{"formula": "HfCoAl", "sg": "P31m", "case": "substitutional Ru impurity at the Co site (Ru_Co) (9-fold site), on 1 of 9 sublattice sites", "xc": "r2SCAN", "density of states within about 0.4 eV of the Fermi level [states/eV per atom]": 0.661}
{"formula": "Ru4Ga", "sg": "I4/m", "xc": "LDA", "density of states within about 0.4 eV of the Fermi level [states/eV per atom]": 1.197}
{"formula": "purple plague (AuAl2)", "sg": "Fm-3m", "xc": "LDA", "density of states within about 0.4 eV of the Fermi level [states/eV per atom]": 0.293}
{"formula": "Zr3Nb2MoN6", "sg": "P-6m2", "case": "neutral vacant N site (Vac_N) (site 2 of 3), periodic cell with 48 atoms", "xc": "SG4", "density of states within about 0.4 eV of the Fermi level [states/eV per atom]": 0.458}
{"formula": "double perovskite Ba2CdReO6", "case": "substitutional Sr impurity at the Ba site (Sr_Ba), on 1 of 8 sublattice sites", "xc": "HSE03", "density of states within about 0.4 eV of the Fermi level [states/eV per atom]": 0.045, "spin polarisation near the Fermi level [%]": 96.28, "net spin moment of the cell [μB]": 4, "largest spin moment on one atom [μB]": 0.528}
{"formula": "CrRh3", "sg": "P-6m2", "case": "substitutional Ni impurity at the Rh site (Ni_Rh) (next to 3 Cr and 9 Rh), on 1 of 27 sublattice sites", "xc": "HISS", "remark": "doubtful: the cells may differ in a second way, such as a distortion that only some of them made, so their differences needn't come from the stated change", "density of states within about 0.4 eV of the Fermi level [states/eV per atom]": 0.650}
{"formula": "IrSn", "sg": "P-3m1", "case": "Zr substituting for Sn, 1 in 18", "xc": "r2SCAN+SOC", "density of states within about 0.4 eV of the Fermi level [states/eV per atom]": 0.452}
{"formula": "LaPt3Al2", "sg": "P6/mmm", "case": "neutral Al self-interstitial (Al_i), periodic cell with 36 atoms", "xc": "PBEsol", "density of states within about 0.4 eV of the Fermi level [states/eV per atom]": 0.407}
{"formula": "NbRuPt2", "sg": "P4/mmm", "case": "neutral H interstitial, 32-atom cell", "xc": "TASK", "density of states within about 0.4 eV of the Fermi level [states/eV per atom]": 0.520}
{"formula": "Sc2HfIr9", "sg": "P4/mmm", "xc": "GAM", "density of states within about 0.4 eV of the Fermi level [states/eV per atom]": 0.916}
{"formula": "La2SeSTe4", "case": "ultrathin sheet", "xc": "HSE06", "density of states within about 0.4 eV of the Fermi level [states/eV per atom]": 0.143}
{"formula": "Zr4AuGa", "sg": "P4/mcc", "xc": "HSE06", "density of states within about 0.4 eV of the Fermi level [states/eV per atom]": 0.917}
{"formula": "CoCuInBi", "sg": "Pmn21", "xc": "HSE06", "density of states within about 0.4 eV of the Fermi level [states/eV per atom]": 0.380}
{"formula": "ZrNb5N6", "sg": "P-6m2", "case": "C substituting for N (site 1 of 3), 1 in 24", "xc": "PBEsol", "density of states within about 0.4 eV of the Fermi level [states/eV per atom]": 0.261}
{"formula": "AuSnSb", "sg": "P3m1", "xc": "PBEsol", "density of states within about 0.4 eV of the Fermi level [states/eV per atom]": 0.462}
{"formula": "Mg3PtPd2", "sg": "P4/mmm", "case": "substitutional Li impurity at the Pd site (Li_Pd), 25% Li substitution", "xc": "r2SCAN", "density of states within about 0.4 eV of the Fermi level [states/eV per atom]": 0.346}
{"formula": "Mg3Ru3Ga2B", "sg": "P31m", "case": "substitutional Pb impurity at the Mg site (Pb_Mg), on 1 of 9 sublattice sites", "xc": "r2SCAN", "density of states within about 0.4 eV of the Fermi level [states/eV per atom]": 0.375}
{"formula": "Ba3Mg4Zn4", "sg": "I-42m", "case": "neutral vacant Zn site (Vac_Zn), periodic cell with 33 atoms", "xc": "HSE12s", "density of states within about 0.4 eV of the Fermi level [states/eV per atom]": 0.717}
{"formula": "Zr6Pb2O", "sg": "P4/mnc", "case": "neutral vacant Zr site (Vac_Zr) (site 1 of 2), periodic cell with 36 atoms", "xc": "r2SCAN+rVV10", "density of states within about 0.4 eV of the Fermi level [states/eV per atom]": 0.723}
{"formula": "CuAl2-type AgIn2", "case": "substitutional Na impurity at the Ag site (Na_Ag), 25% Na substitution", "xc": "HSE06", "density of states within about 0.4 eV of the Fermi level [states/eV per atom]": 0.340}
{"formula": "Ta2Ir2Au", "sg": "P4/mbm", "case": "neutral vacant Au site (Vac_Au), periodic cell with 30 atoms", "xc": "HISS", "density of states within about 0.4 eV of the Fermi level [states/eV per atom]": 0.360}
{"formula": "Ta2MoAlN2", "sg": "P4/nmm", "case": "substitutional Ga impurity at the Al site (Ga_Al), on 1 of 8 sublattice sites", "xc": "r2SCAN", "density of states within about 0.4 eV of the Fermi level [states/eV per atom]": 0.291}
{"formula": "L12 Ni3In", "case": "substitutional Mn impurity at the Ni site (Mn_Ni), 4.17% Mn substitution", "xc": "HSE06", "remark": "doubtful: this method may have relaxed the cell to another structure than the given one", "density of states within about 0.4 eV of the Fermi level [states/eV per atom]": 0.314, "spin polarisation near the Fermi level [%]": -15.56, "net spin moment of the cell [μB]": 16.2, "largest spin moment on one atom [μB]": 4.161}
{"formula": "ZrSn3S7Te", "sg": "P3m1", "case": "neutral Sn vacancy (site 1 of 3), 36-atom cell", "xc": "LDA", "density of states within about 0.4 eV of the Fermi level [states/eV per atom]": 0.090}
{"formula": "Zr2AlSi2", "sg": "P-1", "case": "substitutional Ga impurity at the Al site (Ga_Al), on 1 of 6 sublattice sites", "xc": "SOGGA", "density of states within about 0.4 eV of the Fermi level [states/eV per atom]": 0.447}
{"formula": "Ru2Ir3Zn", "sg": "P4/mmm", "case": "substitutional Mn impurity at the Ru site (Mn_Ru), 25% Mn substitution", "xc": "LDA", "density of states within about 0.4 eV of the Fermi level [states/eV per atom]": 0.818, "spin polarisation near the Fermi level [%]": 6.73, "net spin moment of the cell [μB]": 1.145, "largest spin moment on one atom [μB]": 1.592}
{"formula": "Zr5Ga2C3", "sg": "C2/m", "case": "substitutional Ge impurity at the Ga site (Ge_Ga), on 1 of 6 sublattice sites", "xc": "LDA", "density of states within about 0.4 eV of the Fermi level [states/eV per atom]": 0.318}
{"formula": "Ta8Nb5", "sg": "P-1", "case": "neutral vacant Ta site (Vac_Ta) (site 3 of 4), periodic cell with 26 atoms", "xc": "PBEsol", "density of states within about 0.4 eV of the Fermi level [states/eV per atom]": 1.319}
{"formula": "Nb4WMo3", "sg": "P4/mmm", "xc": "vdW-DF2", "density of states within about 0.4 eV of the Fermi level [states/eV per atom]": 0.711}
{"formula": "ZrScCo4Al2", "sg": "P4/mmm", "xc": "HSE06", "density of states within about 0.4 eV of the Fermi level [states/eV per atom]": 0.428, "spin polarisation near the Fermi level [%]": -25.65, "largest spin moment on one atom [μB]": 1.676}
{"formula": "TiRh2Al", "sg": "I4/mmm", "case": "neutral antisite Ti on the Al sublattice (Ti_Al), periodic cell with 32 atoms", "xc": "r2SCAN+SOC", "density of states within about 0.4 eV of the Fermi level [states/eV per atom]": 0.532}
{"formula": "SrMgPt2Si2", "sg": "P-3m1", "case": "neutral Mg interstitial, 54-atom cell", "xc": "r2SCAN+SOC", "density of states within about 0.4 eV of the Fermi level [states/eV per atom]": 0.337}